When Cu on Si's site in diamond cubic Si (space group Fd-3m) (charge +1, spin 1, about C3v symmetry, nucleus: Si with 4 Si at 2.35 to 2.36 Å, 3.85 Å from the atom with the most spin, mean of 6 alike) is calculated with PBEsol on HSE06 geometries (remark: the ground state is unsure), the site spin magnetisation (Voronoi-cell integration) is 0.036 electrons.

When a vacancy of C next to a vacancy of Si in 4H-SiC (space group P63mc) (4H polytype, charge +1, spin 3/2, on the hexagonal site of C and the hexagonal site of Si, about C3v symmetry, nucleus: Si with 4 C at 1.85 to 1.89 Å, 1.85 Å from the atom with the most spin, mean of 3 alike) is calculated with hybrid DFT (HSE06) (remark: a state with opposed spins is lower; not HSE06's ground state), the site spin magnetisation (Voronoi-cell integration) is 0.008 electrons, the local s-channel spin population (PAW-sphere projection) is -0.004 electrons, the local p-channel spin population (PAW-sphere projection) is -0.008 electrons and the d-orbital spin population in the atom's PAW sphere is 0.011 electrons.

We ran r2SCAN on HSE06 geometries on O_i–O_i in m-hafnium oxide (charge +1, spin 1/2, about C1 symmetry, nucleus: O with 1 O at 1.37 Å and 3 Hf at 2.21 to 2.82 Å, part of the defect and with the most spin) and found that its site spin magnetisation (Voronoi-cell integration) is 0.517 electrons.

When Ti_i in beta-silicon nitride (charge 0, spin 1, about Ci symmetry, nucleus: Si with 4 N at 1.73 to 1.74 Å, 3.47 Å from the atom with the most spin, mean of 2 alike, the higher in isotropic coupling's size of 2 such) is calculated with hybrid DFT (HSE06) (remark: this charge is never the stable one), the site spin magnetisation (Voronoi-cell integration) is 0.009 electrons, the local s-channel spin population (PAW-sphere projection) is 0.003 electrons, the local p-channel spin population (PAW-sphere projection) is 0.001 electrons and the d-orbital spin population in the atom's PAW sphere is 0.001 electrons.

When C_Si–C_Si in α-quartz silica (space group P3221, No. 154) (charge +1, spin 1/2, about C1 symmetry, nucleus: Si with 4 O at 1.61 Å, 3.53 Å from the atom with the most spin) is calculated with r2SCAN on HSE06 geometries, the site spin magnetisation (Voronoi-cell integration) is 0.000 electrons.